Computed values

Calculations on trigonal NiPt₄La (space group P3̄1m, No. 162) with HSE06 yield a density of states within about 0.4 eV of the Fermi level of 0.533 states/eV per atom.